Computed values

r2SCAN meta-GGA predicts that CsYHgSe3 (Cmcm) (+2% biaxial strain in the (001) plane) has a distance from Hg to its farthest first-shell neighbor of 2.773 Å and a lattice strain perpendicular to the (001) planes of -0.541 %.
DFT (PBE) gives ordered Si0.5Ge0.5 (Pmm2) (+2.4% biaxial strain in the (001) plane) a lowest zone-center optical phonon frequency (negative if imaginary) of 94.60 cm⁻¹.
MACE-MPA-0 (machine-learned potential) predicts that In2GaAl3Sb6 (Cm) has a Voigt–Reuss–Hill shear modulus of 22.05 GPa and a Hill Young's modulus EH of 57.17 GPa.
WC predicts that B2 PdMn (remark: not the ground state) has an electronic density of states near the Fermi level (within about 0.2 eV) of 0.562 states/eV per atom, a mean Fermi speed of 5.913 10⁵ m/s, a near-EF spin polarization of -41.74 % and a highest spin magnetic moment among all atomic sites of 3.847 Bohr magnetons. Measurements on PdMn (CuAuI type, P4/mmm) find an ordered moment of 4.4 μB (for Mn, 298 K, neutron diffraction).